Calculated properties

crystal, symmetry, system, functional, remark, result
WTa(010) surface, "Cmmm, #65", 4.6 Å thick, DFT (PBE), -, mean distance to the nearest neighbour 2.681 Å; distance between the film's outermost nuclei 2.295 Å; shortest distance between two atoms 2.561 Å
ScRbO₂(112̄0) surface, "R3̄m, #166", 8.0 Å thick, DFT-LDA, -, mean distance to the nearest neighbour 2.205 Å; distance between the film's outermost nuclei 7.329 Å; shortest distance between two atoms 1.962 Å
Al₃CuAg(112̄0) surface, "P3m1, #156", 6.4 Å thick, DFT (PBE), -, mean distance to the nearest neighbour 2.561 Å; distance between the film's outermost nuclei 4.735 Å; shortest distance between two atoms 2.478 Å
Ni2Si, Pnma, "(001) surface, 14.0 Å film", DFT (PBEsol), -, mean distance to the nearest neighbour 2.290 Å; distance between the film's outermost nuclei 12.88 Å; shortest distance between two atoms 2.178 Å
BiSbSe2Te, R3m, "sheet, 2 layers", PBE+D3(BJ), -, mean distance to the nearest neighbour 2.903 Å; height between the outermost atoms 16.87 Å; mean spacing of the layers 9.642 Å
Co₂RhRu₂(112̄0) surface, "R3m, #160", 6.5 Å thick, DFT (PBEsol), -, mean distance to the nearest neighbour 2.447 Å; distance between the film's outermost nuclei 5.149 Å; shortest distance between two atoms 2.373 Å
ZnSe(110) surface, -, 4.0 Å thick, DFT (PBEsol), -, mean distance to the nearest neighbour 2.365 Å; distance between the film's outermost nuclei 2.384 Å; shortest distance between two atoms 2.365 Å
tetragonal HfO₂(100) surface, -, 5.3 Å thick, r2SCAN meta-GGA, doubtful, mean distance to the nearest neighbour 2.058 Å
ZrSSe, "P3̄m1, #164", "free-standing 2D crystal, layer count 1", rev-vdW-DF2, -, mean distance to the nearest neighbour 2.606 Å; height between the outermost atoms 3.027 Å; lattice constant a 3.718 Å
AgCo(112̄0) surface, "P6̄m2, #187", 6.7 Å thick, DFT (PBEsol), -, mean distance to the nearest neighbour 2.442 Å; distance between the film's outermost nuclei 5.693 Å; shortest distance between two atoms 2.202 Å
ZrN, -, "(10-10) film, about 8 Å thick, with Ti for the outermost Zr", DFT (PBEsol), -, mean distance to the nearest neighbour 2.181 Å; height between the outermost atoms 6.493 Å; distance from a replaced site to the nearest atom of the rest of the film 2.107 Å
TlSe-type InTlTe2, I4/mcm, "(101) surface, 10.8 Å film", DFT (PBEsol), "doubtful: the cells may differ in a second way, such as a distortion that only some of them made, so their differences needn't come from the stated change", mean distance to the nearest neighbour 2.889 Å; distance between the film's outermost nuclei 9.221 Å; shortest distance between two atoms 2.651 Å